First-principles data

[PBEsol] Mn₃O₄ (trimanganese tetroxide) [No. 227], 8 GPa: a = 8.079 angstrom, ρ_calc = 5.765 g/cm³, mean nearest-neighbour distance = 1.920 angstrom, average distance from the Mn site to the atoms in its nearest-neighbour shell = 1.925 angstrom; vs experimental value: Mn3O4 (hausmannite, I41/amd) at ambient pressure: density 4.7 g/cm³
[PET-MAD-S 1.6 (machine-learned potential)] WTaGe₂Si₂ [No. 99]: VRH shear modulus G = 143.5 GPa, E_Hill = 334.8 GPa, c11 = 289.7 GPa, c12 = 100.5 GPa, c13 = 84.21 GPa, c33 = 400.7 GPa
[r2SCAN] Pb₆Zn₂S₃Se₅ [No. 6]: ρ_calc = 7.044 g/cm³, mean nearest-neighbour distance = 2.687 angstrom, a = 7.235 angstrom, b = 4.175 angstrom, c-axis length = 14.76 angstrom, conventional unit-cell parameter β = 99.44 degrees
[SevenNet-0 (machine-learned potential)] Co₇Ge₄ [No. 187], biaxial ε∥ = +1.5%, (0001) plane: E(ε) − E(0) = 4.752 meV per atom, mean biaxial stress (tension positive) = 4.057 GPa
[rSCAN] CrFeBr6, sheet, -1.6% biaxial strain in its plane (remark: not the ground state): CBM depth below vacuum = 5.98 eV
[PBEsol] YNbSi₄ [No. 139]: ρ_calc = 4.448 g/cm³, mean nearest-neighbour distance = 2.632 angstrom, a = 5.131 angstrom, c-axis length = 8.342 angstrom, average of the 8 shortest interatomic distances from the Y site = 2.764 angstrom
[rigid-ion Morse (force field)] CaNiSi₂O₆ [No. 15], under uniaxial strain of +2% in the [001] direction: E(ε) − E(0) = 2.461 meV per atom, σ_uniaxial (tensile > 0) = 3.550 GPa
[PBE] Ca2HfSnO6 [Fm-3m], on the lattice of Sr2HfSnO6: effective mass of electrons = 0.35 m_0
[PBEsol] NaGe₂ [No. 164]: lowest zone-centre optic mode frequency (negative when imaginary) = 122.8 cm-1
[PBEsol] CdZrO₃ (cadmium zirconate) [No. 161], under uniaxial strain of -1.5% in the [11̄00] direction: a = 5.494 angstrom, c-axis length = 14.57 angstrom, ρ_calc = 6.517 g/cm³, mean nearest-neighbour distance = 2.082 angstrom, shortest Cd–neighbor distance in the first coordination shell = 2.210 angstrom, maximum first-shell bond length around cadmium = 2.515 angstrom
[LDA] Pb2NbWO6 [P4/mmm], at 8 GPa: V/N = 12.3 Å3/atom
[TPSS] GeSi11C2 [R3m], +2.4% biaxial strain in the (0001) plane, other dimensions held: DOS within ~0.4 eV of EF = 0.085 states/eV per atom
[PBEsol] CSi₇ [No. 8], biaxial ε∥ = -0.75%, (001) plane: DOS within ~0.2 eV of EF = 0.073 states/eV per atom, E(ε) − E(0) = 1.308 meV per atom, mean biaxial stress (tension positive) = -1.603 GPa
[LDA] TiGeSi [No. 22], biaxial ε∥ = +1%, (001) plane: calculated Eg = 0.00 eV
[PET-OMAD-S+D3(BJ) (machine-learned potential)] 21R-silicon carbide, biaxial ε∥ = +1%, (112̄0) plane: E(ε) − E(0) = 3.351 meV per atom, mean biaxial stress (tension positive) = 5.206 GPa
[PBE] ErZn₅ [No. 191], under uniaxial strain of -0.5% in the [0001] direction (remark: doubtful: the cells may be in different spin or electronic states, so their differences needn't come from the stated change): DOS within ~0.2 eV of EF = 2.015 states/eV per atom, spin polarisation in the vicinity of the Fermi level = -83.42 %, maximum local spin moment = 2.407 μ_B, E(ε) − E(0) = 40.66 meV per atom, σ_uniaxial (tensile > 0) = -0.670 GPa